crystal; space group; case; functional; remark; isotropic ¹³⁹La hyperfine coupling a [MHz]; axial ¹³⁹La hyperfine coupling b (A∥ = a + 2b) [MHz]
hexagonal La2O3; P-3m1; Ge on La's site next to a vacancy of La, charge -1, spin 1/2, about C1 symmetry, nucleus: La with 7 O at 2.35 to 2.69 Å, 2.69 Å from the atom with the most spin; r2SCAN on HSE06 geometries; "this charge is never the stable one; the isotropic part lacks core polarization"; -13.4; -1.40
baddeleyite (ZrO2); -; Zr-site La paired with an O vacancy, charge +2, spin 1/2, on the O site with 3 Zr at a mean 2.09 Å, about C1 symmetry, nucleus: La with 7 O at 2.24 to 3.00 Å, part of the defect, 3.29 Å from the atom with the most spin; r2SCAN on HSE06 geometries; the isotropic part lacks core polarization; -7.53; 1.00
monoclinic HfO2; P21/c, monoclinic; Hf-site Al paired with Hf-site La, charge -1, spin 1/2, about C1 symmetry, nucleus: La with 8 O at 2.23 to 3.26 Å, part of the defect, 2.47 Å from the atom with the most spin; DD-PBE0 on HSE06 geometries; "this charge is never the stable one; the isotropic part lacks core polarization"; 86.4; 20.7
alpha-Al2O3; -; Al-site La paired with Al-site La, charge +1, spin 1/2, about C1 symmetry, nucleus: La with 10 O at 2.11 to 3.05 Å, part of the defect, 2.64 Å from the atom with the most spin; DFT-HSE06; the isotropic part lacks core polarization; -28.4; 4.98